{"compound": "a-InGaZnO4 cooled at a rate of 3 × 10¹² K/s", "system": "Zn atom (bonded to 5 O; 3.44 Å from the defect) at an O vacancy holding one H (charge +1; as H on metal; the missing O was bonded to 2 In and 1 Ga; nearest metals Ga at 1.9 Å, In at 2.0 Å, In at 2.4 Å, Ga at 3.3 Å and Zn at 3.4 Å)", "method": "LAK on r2SCAN geometries", "remark": "such values missed their lab check; a learned potential made the glass", "⁶⁷Zn C_Q [MHz]": -21.6}
{"compound": "amorphous indium gallium zinc oxide with an atomic ratio of In:Ga:Zn = 3:1:2", "system": "Zn atom (bonded to 4 O; 2.79 Å from the defect) at interstitial H (charge -1; as a hydroxyl; nearest metals In at 2.4 Å, In at 2.5 Å, Ga at 2.6 Å, Zn at 2.7 Å and Zn at 2.8 Å)", "method": "LAK on r2SCAN geometries", "remark": "such values missed their lab check; a learned potential made the glass; metals trap two of the electrons, and in HSE06 such forms are almost never as stable as charge +1", "⁶⁷Zn C_Q [MHz]": -22.2}
{"compound": "amorphous ternary oxide containing indium and zinc in a mole ratio of 1 to 1", "system": "Zn atom (bonded to 4 O; 3.52 Å from the defect) at interstitial H (charge +1; as a hydroxyl; nearest metals In at 2.3 Å, Zn at 2.5 Å, In at 2.6 Å, In at 2.6 Å and In at 2.9 Å)", "method": "LAK on r2SCAN geometries", "remark": "such values missed their lab check; a learned potential made the glass", "⁶⁷Zn C_Q [MHz]": 18.0}
{"compound": "amorphous indium gallium zinc oxide with an atomic ratio of In:Ga:Zn = 4:2:3", "system": "Zn atom (bonded to 4 O; to 5 O without the defect; 2.27 Å from the defect) at an O vacancy (charge 0; the missing O was bonded to 3 In and 1 Zn; nearest metals In at 1.9 Å, In at 2.2 Å, Zn at 2.3 Å, In at 2.3 Å and Zn at 3.2 Å)", "method": "HSE06 on r2SCAN geometries", "remark": "such values missed their lab check; a learned potential made the glass; it may ionize in a larger cell", "⁶⁷Zn C_Q [MHz]": -25.6}